{"formula": "BaMg2AgSi", "sg": "Fmm2", "xc": "LDA", "volume per atom [Å^3/atom]": 23.7}